DFT results

Calculations on Cd2TeS [No. 115] with r²SCAN (remark: doubtful: it includes the strain energy of another functional's geometry) yield an enthalpy of mixing ΔH_mix from the F-43m end members CdTe and CdS of 38.87 meV per atom.